Computed values

LuGaAl2O6 in R3 was studied in MACE-MPA-0 (machine-learned potential), where its shear sound speed (polycrystalline) equals 3.724 km/s and its ΘD (elastic) equals 571.9 K.

Zn4HfZr3O12 in No. 146 was studied in SevenNet-l3i5 (machine-learned potential), where its shear sound speed (polycrystalline) equals 3.150 km/s and its ΘD (elastic) equals 456.9 K.